r2SCAN ΔSCF on r2SCAN+rVV10 geometries predicts that a surface O atom (bonded to Si, and to C of the adsorbate; 1.3 Å below the adsorbate-free surface's top heavy atom) beside reacted CO (turned into C2H3O (with CH3 from the slab, on O)) on OCH3-terminated α-cristobalite SiO2(101) (4.9 OCH3/nm²) (coverage 0.61 per nm²) (remark: its lab check passed, but had no case like this; other products may be lower) has an O 1s binding energy (referenced to the vacuum level of the adsorbate-free surface, calibrated to one measured line) of 537.57 eV, a XPS chemical shift of O 1s from the substrate component of 0.72 eV, an initial-state component of the O 1s binding energy shift with respect to the substrate line of 0.72 eV and a ΔBE_final(O 1s) vs. substrate peak of 0.00 eV. r2SCAN ΔSCF on r2SCAN+rVV10 geometries predicts that a surface O atom (bonded to H and Al, and to Al of the adsorbate; donating an H bond to O; 0.2 Å above the adsorbate-free surface's top heavy atom) beside the adsorbed product of the step O-AlMe2* + O → O-AlMe(CH2)* + OH (earlier: AlMe3 monomer binds at O-H and loses Me as CH4) on hydroxylated α-Al2O3(0001) (15.3 bridging OH/nm²) (coverage 0.73 per nm²) (remark: its lab check passed, but had no case like this; the product may have lower forms) has an O 1s binding energy (referenced to the vacuum level of the adsorbate-free surface, calibrated to one measured line) of 536.19 eV, a XPS chemical shift of O 1s from the substrate component of 1.95 eV, an initial-state component of the O 1s binding energy shift with respect to the substrate line of 1.42 eV and a ΔBE_final(O 1s) vs. substrate peak of 0.53 eV.